Computed values

Q: What does DFT-HSE06 give for the complex formed by an Y-on-Al substitution and a Li-on-Al substitution in wurtzite aluminum nitride (P6₃mc) (charge -1, spin 1/2, about Cs symmetry, nucleus: N with 2 Al at 1.84 Å, 1 Y at 2.16 Å and 1 Li at 2.18 Å, with the most spin)?
A: The ¹⁴N Fermi contact hyperfine constant is 25.9 MHz, the ¹⁴N anisotropic hyperfine constant b (A∥ = a + 2b) is 33.0 MHz, the e²Qq/h (¹⁴N) is 5.84 MHz, the asymmetry of the EFG tensor is 0.29, the Voronoi spin population of the atom is 0.720 electrons and the l = 0 projected spin population in the atom's PAW sphere is 0.018 electrons.